Calculated properties

When Ni7Ga (I4/mmm, no. 139) is calculated with PBEsol, the magnetization M is 0.3 Bohr magnetons per atom.